Calculated properties

PET-MAD (a learned potential) gives a Σ27(115) grain boundary in Rh with Cl in hole 1 and O in hole 3 a segregation energy per defect of -0.76 eV, a boundary energy of -0.0365 J/m² and an excess volume of 1.36 Å.